DFT results

Formula & Symmetry & System & Functional & Result \\
\hline
Sc$_{2}$Rh$_{5}$B$_{2}$Ge & P4/mbm, #127 & $\mathrm{Ta_{Sc}}$, site fraction 1/8 & r2SCAN+SOC & near-Fermi-level density of states (DOS, window half-width ≈ 0.4 eV) 0.295 states/eV per atom \\
Sc$_{4}$GaC$_{2}$Sb & P$\bar{6}$m2, #187 & - & rev-vdW-DF2 & near-Fermi-level density of states (DOS, window half-width ≈ 0.4 eV) 0.416 states/eV per atom \\
BaCu4As2 & R-3m & neutral Ba vacancy, 28-atom cell & DFT-PBEsol & near-Fermi-level density of states (DOS, window half-width ≈ 0.4 eV) 0.277 states/eV per atom \\
Ti$_{4}$Ru$_{2}$NiAl$_{9}$ & P4mm, #99 & - & r2SCAN+rVV10 & near-Fermi-level density of states (DOS, window half-width ≈ 0.4 eV) 0.630 states/eV per atom \\
Mn$_{4}$CrSe$_{8}$ & R$\bar{3}$m, #166 & $\mathrm{Cd_{Mn}}$ (site 1 of 2), site fraction 1/8 & MGGAC & near-Fermi-level density of states (DOS, window half-width ≈ 0.4 eV) 0.300 states/eV per atom; spin polarization near E$_{F}$ 99.41 %; total spin magnetic moment of the cell 31 Bohr magnetons; largest on-site spin moment 4.372 Bohr magnetons \\
Ta$_{5}$AlSi$_{2}$ & Fmmm, #69 & $\mathrm{In_{Al}}$, site fraction 1/4 & r2SCAN+SOC & near-Fermi-level density of states (DOS, window half-width ≈ 0.4 eV) 0.240 states/eV per atom \\
Cu2Sb-type MnAlGe & - & $\mathrm{Zn_{Ge}}$, site fraction 1/8 & DFT-PBEsol & near-Fermi-level density of states (DOS, window half-width ≈ 0.4 eV) 0.438 states/eV per atom; spin polarization near E$_{F}$ -21.83 %; total spin magnetic moment of the cell 15.02 Bohr magnetons; largest on-site spin moment 1.964 Bohr magnetons \\
Sn$_{2}$Si$_{5}$C$_{6}$Ge & P1, #1 & neutral $\mathrm{Si_{Sn}}$ (next to 2 C), calculated in a cell of 28 atoms & DFT-r2SCAN & near-Fermi-level density of states (DOS, window half-width ≈ 0.4 eV) 0.097 states/eV per atom \\
FePt$_{3}$ & P4/mmm, #123 & $\mathrm{W_{Fe}}$, site fraction 1/8 & DFT-PBEsol & near-Fermi-level density of states (DOS, window half-width ≈ 0.4 eV) 0.927 states/eV per atom; spin polarization near E$_{F}$ -5.41 %; total spin magnetic moment of the cell 4.764 Bohr magnetons; largest on-site spin moment 3.325 Bohr magnetons \\
Hf$_{3}$Zr$_{3}$NiBi$_{2}$ & P31m, #157 & - & DFT-PBEsol & near-Fermi-level density of states (DOS, window half-width ≈ 0.4 eV) 0.736 states/eV per atom \\
CrMnSe$_{4}$ & - & neutral $\mathrm{Mn_{Cr}}$ in a sheet, calculated in a cell of 36 atoms & DFT-r2SCAN & near-Fermi-level density of states (DOS, window half-width ≈ 0.4 eV) 0.298 states/eV per atom; spin polarization near E$_{F}$ 56.67 %; total spin magnetic moment of the cell 32.72 Bohr magnetons; largest on-site spin moment 3.316 Bohr magnetons \\
La$_{2}$Rh$_{4}$CuSn$_{3}$ & P$\bar{4}$m2, #115 & neutral $\mathrm{V_{Rh}}$ (site 1 of 3), calculated in a cell of 30 atoms & DFT-HSE06 & near-Fermi-level density of states (DOS, window half-width ≈ 0.4 eV) 0.460 states/eV per atom \\
SrCa$_{2}$Au & P4/mmm, #123 & - & r2SCAN+rVV10+SOC & near-Fermi-level density of states (DOS, window half-width ≈ 0.4 eV) 0.835 states/eV per atom \\
L12 Pt3Sn & Pm-3m & Mo substituting for Sn, 1 in 8 & HSEsol & near-Fermi-level density of states (DOS, window half-width ≈ 0.4 eV) 0.275 states/eV per atom; spin polarization near E$_{F}$ 12.22 %; total spin magnetic moment of the cell 2.085 Bohr magnetons; largest on-site spin moment 1.487 Bohr magnetons \\
Au$_{7}$CuIn$_{2}$Sb$_{2}$ & Fmmm, #69 & $\mathrm{Ag_{Au}}$ (6-fold site), site fraction 1/14 & DFT (LDA) & near-Fermi-level density of states (DOS, window half-width ≈ 0.4 eV) 0.381 states/eV per atom \\
NiAs-type NbS & P6$_{3}$/mmc, #194 & - & rev-vdW-DF2 & near-Fermi-level density of states (DOS, window half-width ≈ 0.4 eV) 0.628 states/eV per atom \\